{"formula": "RaIn2P2", "sg": "P63/mmc", "case": "neutral phosphorus interstitial (P_i), 30-atom supercell", "xc": "EV93", "net spin magnetisation per cell [Bohr magnetons]": 1, "largest on-site spin moment [Bohr magnetons]": 0.215}
{"formula": "Ga2SeTe2", "sg": "Cc", "case": "P substituting for Se, 1 in 6", "xc": "r²SCAN", "net spin magnetisation per cell [Bohr magnetons]": 1, "largest on-site spin moment [Bohr magnetons]": 0.452}